Relaxed structures from a DFT study of these cases:
- a Si vacancy with added 3 H near the interface of HfO2/SiO2 on Si(001)
- a Si vacancy near the interface of HfO2/SiO2 on Si(001)

They can include metastable forms and reference structures, such as a clean host or a free molecule. Learned potentials proposed many of the starting structures, and made any amorphous part.

A periodic cell (H7Hf33O130Si121, charge -1), relaxed in HSE06:
291
Lattice="10.8885 0 0 0 10.8885 0 1.0762 -0.3654 37.9438" pbc="T T T"
O 2.863 2.721 0.139
O 8.328 8.108 0.195
Si 4.038 3.846 0.289
Si 9.47 9.262 0.265
Si 1.606 1.724 0.426
Si 2.013 7.053 0.375
Si 4.112 9.387 0.426
Si 7.209 6.972 0.501
Si 7.516 1.793 0.579
Si 9.183 3.569 0.62
Si 0.251 8.146 1.541
Si 2.838 0.049 1.622
Si 8.491 0.012 1.712
Si 5.678 2.777 1.651
Si 3.034 5.46 1.712
Si 5.641 8.193 1.746
Si 8.314 5.383 1.799
Si 0.111 2.759 1.854
Si 4.283 1.379 2.977
Si 9.794 6.793 2.993
Si 1.535 9.529 2.997
Si 7.043 9.57 3.047
Si 1.568 4.158 3.066
Si 4.348 6.798 3.124
Si 9.791 1.288 3.189
Si 6.927 4.099 3.151
Si 5.641 0.029 4.379
Si 2.94 2.741 4.368
Si 8.351 2.702 4.426
Si 0.222 5.491 4.435
Si 2.918 8.187 4.378
Si 8.414 8.164 4.364
Si 5.648 5.459 4.527
Si 0.264 10.833 4.489
Si 4.29 9.547 5.748
Si 1.619 1.374 5.772
Si 6.994 1.361 5.78
Si 4.255 4.081 5.801
Si 9.729 4.092 5.755
Si 1.574 6.847 5.779
Si 7.064 6.828 5.787
Si 9.745 9.494 5.792
Si 2.957 0.019 7.148
Si 8.378 -0.006 7.112
Si 0.217 2.731 7.094
Si 5.645 2.729 7.131
Si 2.914 5.475 7.132
Si 5.667 8.187 7.104
Si 8.397 5.45 7.154
Si 0.212 8.158 7.165
Si 4.319 1.379 8.511
Si 9.754 1.363 8.456
Si 1.536 4.121 8.464
Si 7.008 4.081 8.489
Si 4.304 6.828 8.474
Si 9.745 6.807 8.537
Si 1.579 9.533 8.497
Si 7.038 9.52 8.474
Si 5.703 -0.01 9.821
Si 11.077 -0.017 9.839
Si 8.392 2.711 9.816
Si 2.923 2.788 9.789
Si 5.664 5.475 9.832
Si 11.091 5.445 9.89
Si 2.957 8.188 9.858
Si 8.371 8.173 9.884
Si 1.586 1.385 11.088
Si 7.111 1.277 11.175
Si 9.676 4.095 11.211
Si 4.204 4.215 11.158
Si 7.011 6.799 11.237
Si 1.556 6.857 11.22
Si 4.376 9.531 11.196
Si 9.712 9.542 11.274
H 6.284 2.196 11.976
H 4.993 3.371 12.079
Si 3.029 0.107 12.413
Si 11.06 2.655 12.429
Si 8.304 5.42 12.629
Si 2.935 5.561 12.586
Si 5.686 8.165 12.631
Si 11.105 8.201 12.603
Si 8.342 -0.03 12.695
H 5.376 2.142 13.675
Si 1.545 4.043 13.688
Si 1.699 9.633 13.74
Si 9.755 1.369 13.939
Si 9.721 6.809 13.92
Si 6.948 4.044 13.968
Si 4.258 1.222 14.082
Si 4.29 6.865 14.051
Si 7.001 9.484 14.142
Si 0.54 0.208 15.143
Si 2.597 2.512 15.083
Si 10.962 5.194 15.058
Si 8.707 3.09 15.165
Si 3.276 8.703 15.205
Si 5.965 5.726 15.289
Si 5.079 10.292 15.307
Si 8.243 7.866 15.455
O 1.483 1.449 15.634
O 9.926 4.081 15.718
O 7.006 6.88 15.82
H 0.879 5.841 16.12
O 3.016 3.365 16.406
O 8.163 2.28 16.499
O 11.205 10.239 16.535
O 5.192 5.345 16.695
O 2.466 8.601 16.673
H 5.378 10.641 16.726
O 8.929 8.137 16.947
Si 1.29 9.362 17.501
Si 7.872 2.731 18.006
Si 2.579 3.427 17.95
O 6.454 3.506 18.041
O 10.036 5.956 17.996
O 1.065 4.023 18.107
Si 5.32 4.649 18.12
Si 9.793 7.546 18.184
O 11.225 8.29 18.253
O 9.214 3.513 18.525
O 2.664 1.946 18.577
O 3.818 4.251 18.626
Si 10.491 4.534 18.634
O 1.994 10.285 18.641
O 7.552 1.459 18.932
O 5.929 5.604 19.294
Si 2.061 0.775 19.48
O 9.02 7.772 19.634
O 11.435 1.251 19.863
O 6.67 10.08 19.974
Si 7.544 0.548 20.24
O 10.702 4.779 20.216
O 9.122 0.234 20.513
O 2.914 0.604 20.843
Si 6.365 5.199 20.796
Si 10.401 1.03 21.05
O 7.805 4.555 21.109
Si 9.191 7.996 21.226
Hf 5.994 8.795 21.276
O 5.263 4.174 21.437
O 6.353 6.664 21.518
O 7.048 1.234 21.612
O 3.236 5.78 21.677
O 10.336 8.959 21.657
Hf 9.705 4.475 21.808
O 10.045 2.419 21.89
O 4.151 8.247 21.906
O 7.835 8.555 22.04
O 9.313 6.584 22.08
O 2.831 3.172 22.168
Si 3.873 4.387 22.19
O 1.554 7.729 22.158
O 11.086 0.3 22.33
Si 3.011 7.207 22.38
O 5.429 10.257 22.567
Hf 3.113 1.056 22.744
Hf 0.701 9.257 23.137
O 11.264 4.816 23.153
Hf 7.566 6.634 23.319
O 2.603 9.982 23.284
Hf 6.57 0.863 23.498
O 4.871 1.935 23.558
O 1.587 1.842 23.733
O 3.833 4.61 23.849
O 6.458 5.011 23.836
Hf 10.436 1.565 23.937
O 8.402 1.996 23.994
O 8.843 4.878 23.956
O 3.339 7.221 24.053
O 5.873 7.61 24.063
Hf 4.448 9.205 24.119
Hf 1.835 3.849 24.176
Hf 10.414 6.051 24.721
O 11.455 7.849 24.668
O 10.635 10.636 24.732
O 8.714 7.451 24.782
O 6.218 10.17 24.884
Hf 7.494 3.618 25.016
Hf 5.033 5.925 24.996
O 3.71 0.34 25.086
O 10.996 3.074 25.262
O 6.563 1.692 25.511
O 1.364 5.5 25.455
Hf 4.525 2.196 25.693
O 2.706 3.025 25.896
O 5.577 4.017 25.945
Hf 2.15 7.33 26.011
O 3.703 8.785 26.025
O 6.688 6.282 26.339
O 3.744 6.035 26.513
O 8.608 9.779 26.517
O 9.779 6.012 26.603
Hf 6.828 -0.227 26.74
Hf 8.295 7.59 26.776
Hf 10.527 10.443 26.785
O 1.456 0.785 26.864
O 7.978 3.764 26.914
O 1.279 9.136 26.876
Hf 3.021 10.482 26.913
O 9.927 1.468 27.05
Hf 0.934 2.723 27.158
O 4.688 0.924 27.352
O 6.498 8.849 27.561
Hf 6.504 4.929 27.9
O 9.97 7.945 28.019
O 1.936 6.914 28.069
O 7.255 1.155 28.175
O 10.381 3.926 28.201
O 2.233 3.8 28.323
Hf 8.868 2.511 28.381
O 4.9 3.704 28.488
Hf 3.375 5.481 28.497
O 8.022 6.183 28.549
Hf 9.954 5.871 28.741
O 5.211 6.419 28.848
O 2.773 9.725 28.88
O 10.619 10.339 28.868
Hf 0.828 8.522 28.975
Hf 5.588 1.892 29.2
O 0.917 1.88 29.365
O 7.293 3.474 29.412
Hf 5.763 8.355 29.389
O 5.4 10.506 29.656
O 3.722 1.522 29.9
O 11.06 6.946 30.109
Hf 2.352 2.985 30.204
O 9.262 1.877 30.267
O 2.888 5.119 30.38
O 7.372 8.231 30.375
Hf 3.604 10.383 30.53
Hf 10.888 0.495 30.582
O 9.541 4.65 30.763
O 4.417 8.501 30.901
O 0.899 9.367 30.883
O 5.851 2.499 31.246
Hf 7.924 3.248 31.401
O 1.938 0.853 31.608
O 1.064 3.693 31.67
Si 7.714 8.416 31.94
Si 10.583 4.5 31.977
O 3.512 3.398 32.062
O 7.072 4.928 32.093
Hf 11.162 7.871 32.141
O 9.173 7.854 32.188
O 9.879 0.105 32.277
O 2.403 7.221 32.258
O 7.469 9.959 32.327
Si 4.827 2.602 32.514
Hf 2.518 5.195 32.463
O 7.817 1.714 32.631
O 11.245 5.82 32.614
O 3.206 9.846 32.702
O 6.514 7.596 32.759
Si 8.413 0.256 32.931
O 4.243 1.122 32.873
Si 2.734 0.479 32.997
O 4.737 5.963 32.952
Hf 4.059 7.962 32.963
O 9.782 3.597 33.093
Si 6.385 5.948 33.103
O 5.428 3.304 33.853
O 11.18 8.716 33.932
O 1.917 0.784 34.316
O 2.446 5.222 34.42
O 7.192 5.847 34.514
O 8.266 0.075 34.551
Si 9.992 3.439 34.753
O 3.42 7.634 34.815
O 11.515 2.882 35.094
O 9.263 7.458 35.246
O 3.487 2.523 35.332
O 8.797 2.506 35.262
O 9.63 4.909 35.302
Si 5.111 2.786 35.384
Si 2.45 6.47 35.444
Si 10.753 8.139 35.369
O 6.205 1.568 35.518
Si 1.957 1.946 35.46
Si 8.484 6.061 35.49
Si 7.817 1.244 35.57
O 11.831 6.991 35.722
O 5.435 3.79 36.623
O 10.804 9.216 36.608
O 1.874 1.249 36.914
O 2.875 5.908 36.904
O 7.859 6.003 36.981
O 8.158 0.79 37.067
H 10.728 3.616 37.226
H 5.835 9.592 37.157
O 4.105 7.892 37.89
